{"formula": "hydroxylated (101) face of α-cristobalite SiO2 with 4.9 OH nm⁻² present as single silanols", "case": "band of the O-H stretch of weakly hydrogen-bonded OH bonded to Si (the higher in wavenumber of 2 such; 2 modes per cell) at the reacting site before the step O-H* + BCl3 → O-BCl2* + HCl, 1.6 nm² supercell", "xc": "r2SCAN+rVV10", "remark": "not checked against measurements", "infrared intensity per cell for polarization perpendicular to the surface [km/mol]": 8.9}